DFT results

Within GGA-PBEsol, RbBrF6 [R-3m, #166] (with the lattice vectors of CsBrF6) (remark: doubtful) is found to have a mean distance from the Rb site to its 12 nearest neighbours of 3.260 Å.